Computed values

At the r²SCAN+rVV10 level, TaS4 (C2/c) (at 600 K) shows an ω at 50% κph accumulation (100 nm grains) of 50 cm-1 and an ω at 90% κph accumulation (100 nm grains) of 111 cm-1.
According to r2SCAN, SrLaMgRuO6 (Pc, monoclinic) (temperature: 300 K) has an ω at 50% κph accumulation (100 nm grains) of 62 cm-1 and an ω at 90% κph accumulation (100 nm grains) of 301 cm-1.
According to r²SCAN+U, CrRhGeO6 (P42nm, tetragonal) (temperature: 600 K) has an ω at 50% κph accumulation (100 nm grains) of 133 cm-1 and an ω at 90% κph accumulation (100 nm grains) of 261 cm-1.
According to r2SCAN, ScTaSi2O8 (I-4m2, tetragonal) (temperature: 300 K) has an ω at 50% κph accumulation (100 nm grains) of 120 cm-1 and an ω at 90% κph accumulation (100 nm grains) of 345 cm-1.
According to r2SCAN, MgAs4 (P41212, tetragonal) (temperature: 600 K) has an ω at 50% κph accumulation (100 nm grains) of 47 cm-1 and an ω at 90% κph accumulation (100 nm grains) of 84 cm-1.
At the r2SCAN level, Cs2PtF6 (P-3m1, trigonal) (temperature: 300 K) shows an ω at 50% κph accumulation (100 nm grains) of 39 cm-1 and an ω at 90% κph accumulation (100 nm grains) of 76 cm-1.
At the r2SCAN level, RhPSe (P213, cubic) (temperature: 300 K) shows an ω at 50% κph accumulation (100 nm grains) of 110 cm-1 and an ω at 90% κph accumulation (100 nm grains) of 174 cm-1.
According to r²SCAN+U, CuCoAlO4 (P4122, tetragonal) (temperature: 600 K) has an ω at 50% κph accumulation (100 nm grains) of 103 cm-1 and an ω at 90% κph accumulation (100 nm grains) of 225 cm-1.